First-principles data

When orthorhombic NiSn2Pb2 [Immm, orthorhombic] is calculated with r2SCAN, the density is 9.157 g/cm³, the mean distance to the nearest neighbour is 2.744 Å, the mean distance from Sn to its 8 nearest neighbours is 3.027 Å and the mean distance from Pb to its 8 nearest neighbours is 3.142 Å.
When monoclinic Sr2CdIn3 [Cm, monoclinic] is calculated with r2SCAN, the density is 5.927 g/cm³, the mean distance to the nearest neighbour is 3.105 Å, the lattice constant a is 11.86 Å, the lattice constant b is 5.044 Å, the lattice constant c is 8.139 Å and the β of the conventional cell is 133.3 °.
When monoclinic ordered Sc2Hf0.5Zr0.5N2 [C2/m, monoclinic] is calculated with r2SCAN, the density is 5.970 g/cm³, the mean distance to the nearest neighbour is 2.209 Å, the lattice constant a is 5.511 Å, the lattice constant b is 9.778 Å, the lattice constant c is 5.511 Å and the β of the conventional cell is 108.7 °.
When tetragonal Cs2RuClBr5 [I4mm, tetragonal] is calculated with PBEsol, the density is 4.634 g/cm³, the mean distance to the nearest neighbour is 2.713 Å, the lattice constant a is 7.373 Å, the lattice constant c is 10.57 Å and the mean distance from the Ru site to its 6 nearest neighbours is 2.452 Å.